Simulation summary

The initial uptake of tetrakis(tert-butoxo)hafnium after the inhibitor butylphosphonic acid (100 Pa; a layer with a one-molecule gap in each cell wherever it stays) on pristine Ru(0001) compared to a-HfO2 with a surface OH density of 6.7 per nm² (precursor gas at 10 Pa) was studied in transition-state theory on optB88-vdW//r2SCAN+rVV10 (no better than guessing on published processes) (remark: r2SCAN+rVV10 missed its lab check on sticking probabilities; first steps on ideal surfaces, not a film's selectivity; one patch of a glass that a learned potential made; this approach missed its lab check on selectivity; uptake on HfO2 is rough; uptake on Ru(0001) may be too low), where its log10 of the relative uptake rate on Ru(0001) versus HfO2 at 150 °C equals -41.9 and its log10 of the relative uptake rate on Ru(0001) versus HfO2 at 250 °C equals -33.8.